Calculated properties

Q: What does MN15-L give for Hf2B3C in Imm2, orthorhombic (-3% axial strain in the [010] direction)?
A: The electronic density of states near the Fermi level (within about 0.2 eV) is 0.272 states/eV per atom.

Task: estimate the TASK result for MoCo2Ni in I4/mmm.
Answer: electronic density of states near the Fermi level (within about 0.2 eV) 1.088 states/eV per atom and ⟨v_F⟩ 2.422 10⁵ m/s